| Formula | System | Theory | Remark | Result |
|---|---|---|---|---|
| bare Ir(111) surface | C atom (bonded to 3 H and C; C-C 1.51 Å) of intact adsorbed acetylacetone (enol), adsorbed at an areal density of 0.98/nm² | r2SCAN ΔSCF on r2SCAN+rVV10 geometries | not checked against measurements | core-level C 1s binding-energy shift (relative to C bonded to 3 H and C in gaseous Hacac, 1.50 Å from its heavy neighbour, after adding the adsorbate-free surface's work function) -1.24 eV; initial-state part of the C 1s shift (relative to C bonded to 3 H and C in gaseous Hacac, 1.50 Å from its heavy neighbour, after adding the adsorbate-free surface's work function) 0.94 eV; final-state (screening) part of the C 1s shift (relative to C bonded to 3 H and C in gaseous Hacac, 1.50 Å from its heavy neighbour, after adding the adsorbate-free surface's work function) -2.18 eV |
| the Si adatom on Si/Zr-terminated C49 ZrSi2(001) | ideal cut | DFT-PBEsol | not checked against measurements; this ideal face wouldn't be stable in equilibrium | effective formation energy (against the bulk, stoichiometric crystal at 300 °C) -0.66 eV |
| interstitial H in amorphous In-Ga-Zn oxide (In:Ga:Zn = 1:2:1) | charge 0, with H bonded to Zn at 1.72 Å, and 2.29 Å from the nearest O | DFT-r2SCAN | a learned potential made the glass | Bader charge of H -0.11 e |
| amorphous In-Zn oxide (In:Zn = 1:2) | O atom (neighbours Zn at 1.90 Å (which has 4 O), Zn at 1.91 Å (4 O), Zn at 1.93 Å (3 O); 3.62 Å from the defect) at an O vacancy holding one H (charge -1; as H on metal; the missing O was bonded to 1 In and 3 Zn; nearest metals In at 1.9 Å, Zn at 1.9 Å, Zn at 2.3 Å, Zn at 2.4 Å and Zn at 3.6 Å) | LAK on r2SCAN geometries | such values missed their lab check; a learned potential made the glass; it may ionize in a larger cell; metals trap two of the electrons, and in HSE06 such forms are almost never as stable as charge +1 | quadrupole coupling C_Q of ¹⁷O 4.64 MHz; field-gradient asymmetry η 0.41 |